Computed values

[GGA-PBEsol] LuInW2O8 (lutetium indium tungsten oxide) (space group No. 164): volume = 19 Å³ per atom
[HSE] F3 Li3 O3 W1 (space group No. 146) (remark: doubtful): mean electron effective mass = 4.95 electron masses